Computed values

## Ta4FeP [P4/mcc], neutral P-on-Fe antisite, 24-atom cell
vdW-DF2 results
DOS near EF (about ±0.4 eV): 0.759 states/eV per atom

## Ti2MoGe2Si4, thin (001)-oriented layer, thickness ≈ 13 Å, indices referred to the ordered cell, Pt substituted for the outermost Si
r2SCAN results
WF: 4.7 eV

## monoclinic NaInSeTe [Cc, No. 9], neutral Te vacancy (VTe), 32 atoms/cell
HSE06 results
calculated largest energy gap near the Fermi level: 2.231 eV
calculated occupied-unoccupied gap: 2.231 eV

## Tb2Pd2In [P4/mbm], (100) surface, 3.8 Å film
PBEsol results
net magnetic moment μ: 2.3 μB/atom